First-principles data

compound & space group & system & method & remark & result \\
\hline
H/Si(111) at 1 ML coverage (one H atop each surface Si) & - & band of the Si-H stretch of SiH bonded to three Si (5 modes per cell) at the reacting site before the step Si-H* + SiMe3(NMe2) → Si-SiMe3* + HNMe2, computational cell 1.2 nm² in area & r2SCAN+rVV10 & not checked against measurements; this method's intensities are noisy on Si and Ge, and weak ones by twofold or more & IR band intensity per simulation cell (electric field along the surface normal) 80 km/mol \\
SiO2 (silicon(IV) oxide) & P3_121 & alpha-quartz, compressed in the [2-1-10] direction with the remaining stresses relaxed to zero & RPBE & - & true stress in compression at 12% strain 10.3 GPa; true stress in compression at 14% strain 12.0 GPa; true stress in compression at 16% strain 13.5 GPa; true stress in compression at 18% strain 14.6 GPa; true stress in compression at 20% strain 14.8 GPa; true stress in compression at 21% strain 14.6 GPa \\
gas-phase reaction MoOCl4 + cyclo[OSiH2OSiH2OSiH2] → MoO(OSiH2OSiH2OSiH2Cl)Cl3 & - & second reactant: a molecular model of a siloxane ring of three Si; surface modeled: silica & PW6B95-D3(BJ)//ωB97X-D3(BJ) & not checked against measurements; the new group bends back onto the metal, which a surface may not allow & enthalpy of reaction at 298 K -47.6 kJ/mol \\
GaFBr⁺ formation from gaseous GaFBr2⁺ by neutral loss of Br & - & - & ωB97M-V//ωB97X-D3(BJ) & not checked against measurements & energy of dissociation at 0 K 1.00 eV \\
oxygen vacancy near the a-HfO2/a-InGaZn4O7 interface & - & depth in a-InGaZn4O7 = 2.7 Å, relative to interface 1 & TASK & one site in one model; a metastable level in HSE06; the glass itself may hold the carrier; the same calculation in HSE06 missed its lab check & trap energy ET − EV for the +1/0 transition, with respect to the a-InGaZn4O7 valence band 1.30 eV \\
Si(111) surface with its remaining dangling bonds terminated by H & - & reaction Br* + H* → HBr(g) (recombinative desorption) at two neighbouring top atoms (Si-Br and Ge-H), slab model with a 1.15 nm² lateral cell & transition-state theory on RPBE//r2SCAN+rVV10 & r2SCAN+rVV10 missed its lab check on barriers; a state with two lone dangling bonds may have a lower, spin-polarized form; the products lie above the transition state; the saddle may be that of another motion & decadic logarithm of the kinetic constant for passing over the barrier, k in s⁻¹, at 400 °C -3.8; decadic logarithm of the kinetic constant for passing over the barrier, k in s⁻¹, at 600 °C 0.3; decadic logarithm of the kinetic constant for passing over the barrier, k in s⁻¹, at 800 °C 2.9; decadic logarithm of the kinetic constant for passing over the barrier, k in s⁻¹, at 1000 °C 4.7 \\
amorphous Ga-Zn mixed oxide with a molar Ga-to-Zn ratio of 1:2 & - & Zn atom (neighbours O at 1.94, 1.99 and 2.01 Å; H at 1.69 Å; nearest metal Zn at 2.59 Å; 1.69 Å from the defect) at interstitial H (charge -1; as H on metal; nearest metals Zn at 1.7 Å, Zn at 1.7 Å, Zn at 2.6 Å, Ga at 2.6 Å and Zn at 3.4 Å) & HSE06 ΔSCF on r2SCAN geometries & not checked against measurements; a learned potential made the glass; usually not the lowest form at this charge; without the cell's charged background, about 0.2 eV higher per unit of positive charge & ΔBE(Zn 2p) relative to the Zn mean in the defect-free film -0.41 eV \\
Zr2Si & I4/mcm & Cl on Si's site & DFT (PBEsol) & not checked against measurements & formation energy relative to the most stable Cl site in the extreme Zr-rich limit, where a native defect has zero formation energy 0.00 eV; formation energy relative to the most stable Cl site in the extreme Si-rich limit, where a native defect has zero formation energy 0.47 eV; formation energy above that of the most favorable Cl site, for chemical potentials at the middle of their allowed range 0.00 eV \\
hydroxylated m-ZrO2(-111) at a bridging OH coverage of 4.5 nm⁻² & - & surface Zr atom (bonded to 6 O, and to N of the adsorbate; 1.2 Å below the adsorbate-free surface's top heavy atom) beside the adsorbed product of the step (O)2Zr(NMe2)2* + H2O → (O)2Zr(NMe2)(OH)* + HNMe2 (earlier: Zr(NMe2)4 binds at O-H and loses NMe2 as HNMe2, then the grafted group loses NMe2 as HNMe2 to another O-H), adsorbed at an areal density of 0.75/nm² & r2SCAN ΔSCF on r2SCAN+rVV10 geometries & its lab check passed, but had no case like this; its calibration, in a metal, may not carry over; the product may have lower forms; less sure for a transition metal in a compound & Zr 3d5/2 core ionization energy (relative to the vacuum level of the surface with no adsorbate, calibrated using one experimental peak) 186.11 eV \\
the aqueous cleavage of the Si-N bond of Si(NHSiH3)2F-NHSiH3 (a cluster model of silicon nitride) by H2O2 (keeping its O-O bond) & - & 3 further explicit waters, etchant at 1 mol/L, associative path & LC-ωPBE-D3(BJ)/SMD//B3LYP-D4 & this method missed its lab check & relative Gibbs energy of the pre-reactive complex (25 °C, separated reactants as zero) 32.1 kJ/mol; Gibbs free energy of the first intermediate (adduct) relative to the separated reactants at 25 °C 71.8 kJ/mol; second-intermediate free energy referenced to the free reactants (adduct, 25 °C) 33.0 kJ/mol; relative free energy ΔG of the adduct INT3 at 25 °C with the separated reactants as reference 30.4 kJ/mol; Gibbs energy ΔG of the Si–N bond-breaking transition state TS3 at 25 °C referenced to infinitely separated reactants 47.2 kJ/mol; ΔGPC relative to isolated reactants (T = 25 °C) 2.9 kJ/mol \\
clean wurtzite ZnO(10-10) surface & - & reaction Zn(SCH3)* + CH3SH(g) → Zn(SCH3)2* + H* (on O) at a top Zn atom (originally bonded to 3 O), periodic surface cell, 1.34 nm² in area & rev-vdW-DF2//r2SCAN+rVV10 & not checked against measurements; a state may be metastable & reaction energy of ligand uptake -1.68 eV \\
reaction [Ti(H3SiO4)(OH)3(H2O)2] ⇌ [TiO(H3SiO4)(OH)2]⁻ + 2 H2O + H⁺ in aqueous solution & - & ligand, in any protonation state: silicate & ωB97M-V/SMD//B3LYP-D4 with 12 explicit outer waters plus a DLPNO-CCSD(T) correction found without them & the same calculation in ωB97M-V/SMD missed its lab check; the method's mean absolute error on like measurements is 1.9 log units & pKa (25 °C) 0.9 \\
molybdenite (moly disulfide) & P6_3/mmc & Pd on the Mo site & G0W0@r2SCAN + r2SCAN+rVV10 relaxation energies & less sure for a partly filled d or f shell; a doubtful quasiparticle; not converged with the cell's size; not checked against measurements & (+/0) charge transition level above the VBM 0.05 eV \\
Zn(acac)* → Zn* + acac* on the Ir(111) surface & - & acac: acetylacetonate & rev-vdW-DF2 & - & Zn-O bond length in the transition state (breaking bond) 2.50 Å; ν‡ (magnitude of the imaginary frequency, fixed slab) 48 cm-1; net Bader charge of the adsorbate at the transition state 0.05 e; zero-point vibrational energy correction to the forward reaction barrier -0.02 eV \\
decomposition of surface-bound CH3N(C)CH2CNCH3 to surface-bound CH3N(C)CH2CNCH2 and hydrogen adatom on Ni(111) & - & - & harmonic transition-state theory on r2SCAN+rVV10//rev-vdW-DF2 & the same calculation in rev-vdW-DF2 missed its lab check on barriers & log₁₀ of the forward rate constant kf (s⁻¹) at 200 °C 1.6; log₁₀ of the forward rate constant kf (s⁻¹) at 300 °C 3.5; log₁₀ of the forward rate constant kf (s⁻¹) at 400 °C 4.9; common logarithm of the rate constant of the back reaction in s⁻¹ per site, at 300 °C and unit coverages 7.2 \\
single F_Al defect 5.4 Å beneath the Al-terminated Al3Ti(110) surface & - & F displaced from the lattice site after relaxation & rev-vdW-DF2 & this method missed its lab check on pure metals & substitution energy ΔE_sub (F source: HF gas minus 0.5 H2, Al sink: solid Al) 2.00 eV \\
InGaZnO4 (indium gallium zinc oxide) & P2/m & Mn on the Ga site, cation-ordered structure, lowest-energy configuration for each charge state & DD-r2SCAN & the supercell may bias an open shell's anisotropy; not checked against measurements & lowest eigenvalue of the elastic dipole tensor in charge state 0 (positive for lattice expansion) -1.7 eV; intermediate principal elastic dipole component, charge 0 (sign convention: positive = expansive) 2.6 eV; P1 in the 0 charge state (elastic dipole principal values ordered P1 ≥ P2 ≥ P3, positive for dilatation of the crystal) 3.7 eV \\
additional Zn atom in porous low-k organosilicate (SiCOH) containing two CH3 groups for every three Si & - & charge state 0, ground-state site in each structural model, averaged over models & r2SCAN+rVV10 on r2SCAN geometries & not checked against measurements; the glass is a bond-switching model & formation energy in the Zn-rich limit (bulk Zn reference) 1.45 eV; solution energy referenced to the isolated Zn atom -0.24 eV \\
HCO(ad) on a Ru(0001) slab preloaded with 1.3 C5H4Et groups per nm² & - & slab area 1.59 × 10⁻¹⁴ cm² per cell & rev-vdW-DF2 & this method missed its lab check on clean surfaces; an adsorbed state may be short-lived & formation energy relative to CH4(g), H2O(g) and H2(g) 1.05 eV \\
the reaction HCl* → Cl* + H* on Mo(110) precovered with 8.0 Cl per nm² & - & 1.12 nm² cell & harmonic transition-state theory on r2SCAN+rVV10//rev-vdW-DF2 & the same calculation in rev-vdW-DF2 missed its lab check on clean surfaces' barriers; the layer rearranges into a higher form than its reference, and a lower one may exist; any barrier to entering the layer is left out; the saddle is mainly another motion than the bond's breaking & log10 γ (reaction probability per gas-phase collision with the surface, no blocking by the layer, 300 °C) -4.8 \\
gas-phase reaction SnCl3I → SnCl2I + Cl & - & - & a collision-limit estimate on CCSD(T)//PBE0-D3(BJ) & not checked against measurements & log10 of an upper bound on the high-pressure rate constant in s⁻¹ at 200 °C -19.8; log10 of an upper bound on the high-pressure rate constant in s⁻¹ at 300 °C -13.3; log10 of an upper bound on the high-pressure rate constant in s⁻¹ at 400 °C -8.7 \\
C & Fd-3m & F on C's site, neutral, 1 unpaired electron, 1e20 defects/cm³ & r2SCAN + T-matrix and Boltzmann transport & this method missed its lab check; leaves out scattering by the defect's spin or reorientation & κL (300 K, boundary MFP 20 nm) 61.5 W/mK; κL (300 K, boundary MFP 100 nm) 158 W/mK; κL (300 K, boundary MFP 1000 nm) 307 W/mK \\
unsupported 8-cation-layer (101) slab cleaved from ferroelectric o-HfO2 (Pca21) & - & Ps along c, 1 × (F⁻ on the + face, H⁺ on the − face) adsorbed per cell of area 36 Å² & r2SCAN+rVV10 & not checked against measurements & effective coordination number in cation layer 1, counted from the positively polarized surface 5.2; effective coordination number in cation layer 2, counted from the positively polarized surface 6.7; effective coordination number in cation layer 3, counted from the positively polarized surface 6.8; effective coordination number in cation layer 4, counted from the positively polarized surface 6.7; effective coordination number in cation layer 5, counted from the positively polarized surface 6.8; effective coordination number in cation layer 6, counted from the positively polarized surface 6.8 \\
AlN (aluminium nitride) & - & Zr on the Al site, defect charge +1, conc. 1E20 cm-3, w/o free-carrier scattering, directional avg. & HSE06 (partly with r2SCAN force constants) + T-matrix and Boltzmann transport & the same calculation in r2SCAN missed its lab check on dopants that give free carriers; the defect's scattering is probably a little low & lattice thermal conductivity at 300 K with defect scattering from force-constant changes only 214 W/mK \\
gas-phase reaction Hf(NMe2)3(OEt) → Hf(NMe2)3(OH) + C2H4 & - & - & CCSD(T)//PBE0-D3(BJ) & not checked against measurements & ΔH‡ (298 K), one step 280.2 kJ/mol \\
Ta30Ti45N25 as a non-crystalline solid & - & liquid-quenched, without atomic vibrations & LDA + Kubo-Greenwood on PBEsol geometries & the same calculation in r2SCAN missed its lab check on glasses; one sample is partly crystalline; a learned potential made the glass & residual electrical resistivity 180 micro-ohm cm \\
ordered inverse spinel dizinc stannate & P4_122 & Ag on the Sn site & DD-RSH-CAM & a charge may not be stable & lowest stable charge state -3 e \\
amorphous In-Zn mixed oxide with a molar In-to-Zn ratio of 1:1 & - & O atom (of a hydroxyl; neighbours In at 2.09 Å (which has 5 O), Zn at 2.21 Å (5 O), In at 2.24 Å (6 O); H at 1.005 Å; 1.0 Å from the defect) at interstitial H (charge +1; as a hydroxyl; nearest metals In at 2.5 Å, In at 2.7 Å, In at 2.7 Å, Zn at 2.8 Å and Zn at 2.9 Å) & LAK ΔSCF on r2SCAN geometries & a learned potential made the glass; includes a lasting rearrangement of the glass; without the cell's charged background, about 0.2 eV higher per unit of positive charge & ΔBE(O 1s) relative to the O mean in the defect-free film 1.58 eV \\
wurtzite AlN with 6.25% Zn and 2.08% Mo on the cation sublattice & - & no applied stress, one SQS realization with cell contents Al44Zn3MoN48 & DFT (PBEsol) & not checked against measurements & lattice constant a 3.130 Å; unit-cell edge c 5.000 Å \\
an isolated pair of neutral N and I atoms & - & lowest electronic state found, head-on collision, by centre-of-mass energy & scalar-relativistic CCSD(T) & not checked against measurements & r_min at 1 eV 1.576 Å; r_min at 3 eV 1.499 Å; r_min at 10 eV 1.351 Å; r_min at 30 eV 1.167 Å; r_min at 100 eV 0.923 Å; r_min at 300 eV 0.677 Å \\
adsorbate-free Cu(111) against model SiOCH (methylated a-SiO2, 2.8 Si-bound CH3 and 1.4 OH per square nanometre) & - & initial uptake of bis(ethylcyclopentadienyl)ruthenium after the inhibitor (tert-butyl)(dimethylamino)dimethylsilane (100 Pa; a layer with a one-molecule gap in each cell wherever it stays, which leaves SiOCH with none), precursor gas at 10 Pa & transition-state theory on r2SCAN+rVV10 (no better than guessing on published processes) & this method missed its lab check on sticking probabilities; first steps on ideal surfaces, not a film's selectivity; one patch of a glass that a learned potential made; the limits are for a further step that takes 1 s or no time; the slab may have a lower form; this approach missed its lab check on selectivity; uptake on Cu(111) may be too high; uptake on SiOCH may be too high & lower estimate of log10 of the relative uptake rate, Cu(111) vs. SiOCH, at T = 150 °C 16.4; upper limit of log10 of the uptake rate on Cu(111) over that on SiOCH at 150 °C 22.8 \\
a 4-layer stack of GaSe in AbbA BccB AbbA BccB stacking & - & sites lettered from the bottom, anions in capitals & r2SCAN+rVV10 & - & lattice constant a (taken from the isolated layer and kept fixed) 3.751 Å \\